Computed values

Compound  Space group  System  Theory  Remark  Formation energy [eV]
trigonal SnPt3Se8  P-3m1  point defect Pt_{Se} (q = 0) (site 1 of 4), vs. pure elements, 36 atoms/cell  HSE06+D3(BJ)  doubtful: it includes the strain energy of another functional's geometry  1.27
MoPd2Ge3  Pmc21  neutral Mo-on-Pd antisite (5-fold site), 24-atom cell, from the pure elements  PBEsol  -  2.18
tetragonal MgAl2Se4  I-4  point defect V_{Mg} (q = 0), vs. pure elements, 35 atoms/cell  PBEsol  -  4.65
trigonal Hf6Si2P  P31m  point defect Si_{P} (q = 0), vs. pure elements, 54 atoms/cell  PET-OMat-S (machine-learned potential)  -  1.09
monoclinic RuCu4Al5  Cm  point defect Cu_{Al} (q = 0) (next to 5 Cu and 1 Ru), vs. pure elements, 30 atoms/cell  PBEsol  doubtful: a label or description may not fit the structure that was computed  0.75
orthorhombic Ca2LaTaN4  Pmn2_1  point defect Ca_{Ta} (q = 0), vs. pure elements, 32 atoms/cell  PBEsol  -  7.32
TaNbW2S8  P3m1  neutral W vacancy (site 2 of 2), 36-atom cell, from the pure elements  HSE06  doubtful: it includes the strain energy of another functional's geometry  6.13
tetragonal PtPdAgGa  P4mm  point defect Ag_{Pt} (q = 0), vs. pure elements, 32 atoms/cell  r²SCAN+SOC  doubtful: it includes the strain energy of another functional's geometry  0.86